Computed values

1. Mo(CH2CHCH2)3/Mo(110): rev-vdW-DF2 shortest molybdenum-molybdenum bond from adsorbate to surface 2.45 Å, shortest interfacial C–Mo bond, adsorbate C to surface Mo 2.20 Å, shortest interfacial H–Mo bond, adsorbate H to surface Mo 2.02 Å, d_max(C-H) within the adsorbate 1.15 Å, d_max(Mo-C) within the adsorbate 2.40 Å, length of the longest C-C bond within the adsorbed species 1.51 Å